| compound | symmetry | case | theory | remark | VBM depth below vacuum [eV] | experiment |
|---|---|---|---|---|---|---|
| SnPbK2As2 | #156 | (11-20) surface plane, slab thickness = 6.3 Å | DFT (r2SCAN) | - | 3.50 | - |
| BeLiN | #14 | (001) surface plane, slab thickness = 11.8 Å | PBEsol+D3(BJ) | - | 5.09 | - |
| BaHAt | #129 | (100) surface plane, slab thickness = 7.1 Å | DFT (PBEsol) | - | 4.57 | - |
| ZnO | Pnma | (100) surface, 14.2 Å film | r2SCAN-L | - | 5.71 | ZnO (P63mc): ionisation energy = 7.3 eV (n-type, photoelectric emission) |
| TlCs2Sb | #11 | (010) surface plane, slab thickness = 4.7 Å | DFT (PBEsol) | - | 2.84 | - |
| TiSn2S2Se4 | C2/m | sheet, 1 layer | r2SCAN+SOC | - | 5.95 | - |
| CoSeBr | #12 | two-dimensional (2D) nanosheet, 1 layer thick | r2SCAN+rVV10 | - | 5.90 | - |
| silver(I) chloride | #160 | (11-20) surface plane, slab thickness = 4.2 Å | HISS | - | 7.46 | AgCl (Fm-3m): ionisation energy = 7.55 eV (UPS) |
| Hg2Cd3S2Te3 | #160 | (11-20) surface plane, slab thickness = 6.6 Å | DFT (PBEsol) | - | 5.30 | - |
| Bi2NiF8 | - | neutral V_{F} defect (next to 1 Ni) in a sheet, 33-atom host supercell | HISS | doubtful | 5.96 | - |
| SnGe4C | #8 | (010) surface plane, slab thickness = 7.6 Å | optB86b-vdW | - | 4.58 | - |
| SrReO3 | C2/m | (100) surface, 12.3 Å film | hybrid DFT (HSE06) | - | 3.91 | - |
| Zn2SiF8 | C2/m | (100) surface, 8.7 Å film | AM05 | - | 7.89 | - |
| ScYRb2S4 | #164 | (11-20) surface plane, slab thickness = 9.8 Å | DFT (LDA) | - | 4.35 | - |
| BiLaO4 | #15 | (001) surface plane, slab thickness = 4.1 Å | r2SCAN+D3(BJ)-ATM | - | 6.08 | - |
| KClF6 | #148 | (11-20) surface plane, slab thickness = 7.5 Å | DFT (PBEsol) | - | 8.34 | - |